r²SCAN predicts that Sc5Si3 (space group P63/mcm) has a bulk modulus of 92 GPa. r2SCAN+rVV10 predicts that MoS2 monolayer in contact with V(110) (remark: the sheet didn't stay whole) has an unrelaxed separation energy per unit area of 2.45 J/m², a vertical distance between the monolayer and the surface of 2.01 Å, a contact work function of 4.94 eV and a change in vacuum level upon adsorption of the 2D material of 0.0514 eV. r2SCAN+rVV10 predicts that Li3As(0001)/Si(110), lattice match 2 has a work of separation of 0.979 J/m², a shortest nearest-neighbour distance across the interface of 2.47 Å and an interface dipole potential of -2.43 eV. r2SCAN+rVV10 with HSE06 band edges predicts that R-3m SrZrN2(10-14) on Fm-3m PbS(110) has a hole barrier from SrZrN2 into PbS of -0.289 eV and an electron barrier from PbS into SrZrN2 of 0.415 eV. r2SCAN+rVV10 with HSE06 band edges predicts that the PbSe(110)/PrAlO3(10-14) interface (remark: 4f levels left out) has a hole barrier from PbSe into PrAlO3 of 2.81 eV and an electron barrier from PrAlO3 into PbSe of -2.32 eV. r2SCAN+rVV10 with HSE06 band edges predicts that a Nb(110) contact on GaBO3(10-11) (remark: this method failed a lab check: a barrier's change between two metals on one substrate) has an electron barrier height of 1.76 eV and a hole barrier height of 4.55 eV. r2SCAN+rVV10 with HSE06 band edges gives Pbcm CaNb2O4(100) on I4/mcm SrS2(001), fit 2 a hole barrier from CaNb2O4 into SrS2 of 1.09 eV and an electron barrier from SrS2 into CaNb2O4 of 0.804 eV. r2SCAN+rVV10 gives ilmenite-type CaSnO3(10-14)/ZnSiAs2(110), lattice match 2 a work of separation of 1.51 J/m², a shortest nearest-neighbour distance across the interface of 1.67 Å and an interface dipole potential of -0.505 eV. r2SCAN+rVV10 predicts that Au(110)/ThCl4(101) has a shortest nearest-neighbour distance across the interface of 2.58 Å and an interface dipole potential of -0.214 eV. r2SCAN+rVV10 with HSE06 band edges predicts that the CaWO4(001)/t-ZrO2(001) interface has a hole barrier from CaWO4 into ZrO2 of -0.0364 eV and an electron barrier from ZrO2 into CaWO4 of -0.148 eV. r²SCAN predicts that Pb on ZnSe(110) has an interface energy per unit area of 0.301 J/m². r2SCAN+rVV10 with HSE06 band edges gives a Fe3Al(100) contact on Cu2CdSiTe4(001) (remark: this method failed a lab check: a barrier's change between two metals on one substrate) an electron barrier height of 0.479 eV and a hole barrier height of 0.660 eV. r2SCAN+rVV10 with HSE06 band edges gives P212121 Ag2SiO3(010) on P42/mnm SnO2(100) a hole barrier from Ag2SiO3 into SnO2 of 1.83 eV and an electron barrier from SnO2 into Ag2SiO3 of 0.993 eV. r2SCAN+rVV10 with HSE06 band edges gives a vertical MgBr2/GaGeTe heterostructure of monolayers (remark: this method failed a lab check: barrier for holes) a hole barrier from GaGeTe into MgBr2 of 2.78 eV. r2SCAN+rVV10 gives Bi2Se3(0001)/cubic CdSe(111)A a work of separation of 0.321 J/m², a shortest nearest-neighbour distance across the interface of 2.43 Å and an interface dipole potential of 0.587 eV. r2SCAN+rVV10 with HSE06 band edges predicts that Fm-3m Au(111) on Pmn21 Ag3PSe4(010) (remark: this method failed a lab check: a barrier's change between two metals on one substrate) has an electron barrier height of 0.506 eV and a hole barrier height of 0.822 eV. r2SCAN+rVV10 gives C2/c Pd5B2(100) on F-43m GaP(110) (remark: this method failed a lab check: work of separation) a work of separation of 1.87 J/m². r2SCAN+rVV10 with HSE06 band edges predicts that a Ti3Al(10-10) contact on AlSb(110) (remark: this method failed a lab check: a barrier's change between two metals on one substrate) has an electron barrier height of 0.796 eV and a hole barrier height of 0.758 eV. r2SCAN+rVV10 with HSE06 band edges gives a Mo2N(001) contact on Ba2SnO4(001) (remark: this method failed a lab check: a barrier's change between two metals on one substrate) an electron barrier height of 0.384 eV and a hole barrier height of 4.04 eV. r2SCAN+rVV10 gives Xe(100)/InGaP2(100) [zincblende (110)] a work of separation of 0.141 J/m², a shortest nearest-neighbour distance across the interface of 3.67 Å and an interface dipole potential of -0.337 eV. r2SCAN+rVV10 gives P63/mcm Ti5Si3(0001) on P63/mmc Tc(0001) a work of separation of 4.85 J/m², a shortest nearest-neighbour distance across the interface of 2.50 Å and a CPD of -0.342 eV. r2SCAN+rVV10 predicts that Pnnm NiSb2(110) on I41/a BaWO4(001) (remark: this method failed a lab check: work of separation) has a work of separation of 0.432 J/m². r2SCAN+rVV10 with HSE06 band edges predicts that Co(0001)/SnO2(101) has an electron barrier height of -0.0473 eV. r2SCAN+rVV10 predicts that LiC(101)/Li2S(110) has a work of separation of 0.494 J/m², a shortest nearest-neighbour distance across the interface of 2.31 Å and an interface dipole potential of -1.26 eV. r2SCAN+rVV10 gives KF(100)/Y2MoO6(100) a work of separation of 0.975 J/m², a shortest nearest-neighbour distance across the interface of 2.24 Å and an interface dipole potential of -2.48 eV. r²SCAN predicts that the (1 1 0) orthorhombic Ti4N surface (space group Cmmm, orthorhombic) has a specific surface energy of 2.2 J/m². r2SCAN+rVV10 gives bilayer NbTe2 (remark: this method failed a lab check: work of separation) a work of separation of 0.473 J/m². r2SCAN+rVV10 predicts that P42/mnm MoO2(101) on Ccce AuSn4(001) has a work of separation of 0.907 J/m² and a shortest nearest-neighbour distance across the interface of 2.45 Å. r2SCAN+rVV10 gives NiAl(110)/baddeleyite-structured ZrO2(111) (remark: this method failed a lab check: a work of adhesion's change between two substrates) a work of separation of 1.16 J/m², an adhesion energy W_ad (capped at twice the metal's surface energy) of 1.16 J/m² and a Young contact angle θ_Y of 115 degrees. r2SCAN+rVV10 predicts that Pm-3m CoGa(110) on Fd-3m C(110) has a shortest nearest-neighbour distance across the interface of 1.96 Å. r2SCAN+rVV10 predicts that Y2MoO6(100)/Cu2ZnSnS4(100) has a shortest nearest-neighbour distance across the interface of 1.93 Å. r²SCAN predicts that kappa-phase W4Hf9B has an E_form of -0.2 eV per atom.